DFT results

- Fe3CoPtNi3 [#69]: r2SCAN meta-GGA (remark: doubtful: it includes the strain energy of another functional's geometry) E_form -0.13 eV per atom